Simulation summary

ωB97X-D3(BJ) run on gaseous SO2Br⁻, singlet, anion of: bromodioxosulfur finished: zero-point energy = 0.229 eV
ωB97X-D3(BJ) run on gaseous Ru(CO)3⁺, doublet, cation of: tricarbonylruthenium finished: zero-point energy = 0.678 eV, lowest harmonic wavenumber = 76 cm-1, highest harmonic wavenumber = 2314 cm-1
ωB97X-D3(BJ) run on gaseous 1,3,5-C6H3F3⁻, doublet, anion of: 1,3,5-trifluorobenzene (remark: the ion is at best metastable) finished: zero-point energy = 1.958 eV
ωB97X-D3(BJ) run on gaseous Zr(NEtMe)2⁺, doublet, rearranged, cation of: bis(ethylmethylamido)zirconium finished: zero-point energy = 6.033 eV
ωB97X-D3(BJ) run on gaseous Ir(OMe)3, name: trimethoxoiridium finished: zero-point energy = 3.451 eV
ωB97X-D3(BJ) run on gaseous Rh(allyl)(CO)⁺, doublet, cation of: (allyl)(carbonyl)rhodium finished: zero-point energy = 2.171 eV
ωB97X-D3(BJ) run on gaseous MnS2⁻, quintet, anion of: manganese disulfide finished: zero-point energy = 0.057 eV
ωB97X-D3(BJ) run on gaseous Rh(CO)(PMe3)⁺, singlet, cation of: carbonyl(trimethylphosphine)rhodium finished: zero-point energy = 3.377 eV